When intermetallic Ba<sub>12</sub>AlZn<sub>2</sub> (I4/m) is calculated with DFT (PBEsol), the volume is 46.7 Å³ per atom.
When a Mg-on-In substitution (MgIn) in intermetallic U<sub>2</sub>Ni<sub>2</sub>In (P4/mbm) (substitution level 1/6) is calculated with DFT (PBEsol), the lattice parameter a is 7.474 Å, the cell parameter along the c axis is 3.243 Å, the mean distance between the dopant and its 14 nearest neighbours is 3.120 Å and the relative change in mean atomic volume is -0.544 %.